First-principles data

Calculations on C12H12F3NO3S in P1 with r²SCAN+rVV10 yield a ΔEf of -0.45 eV/atom.

Calculations on AgVO(AsO4) in C2/c with r²SCAN+U yield a C44 of 32.3 GPa, a C55 of 85.5 GPa, a C66 of 39.9 GPa, a C15 of 25.9 GPa, a C25 of 13.0 GPa and a C35 of -26.8 GPa.

With r²SCAN, we obtain for HfNiGe2 in P4/nmm a density of states at the Fermi level of 0.53 per eV per atom.

With r²SCAN+rVV10, we obtain for C16H26N2O7 in P1 a 2p orbital population per C atom (occupied states) of 2.7, a mean energy of the filled carbon 2p states measured from the valence band edge of -4.57 eV, a 1s orbital population per H atom (occupied states) of 0.6, a mean energy of the filled hydrogen 1s states measured from the valence band edge of -5.12 eV, a 2p orbital population per O atom (occupied states) of 4.8 and a mean energy of the filled oxygen 2p states measured from the valence band edge of -3.33 eV.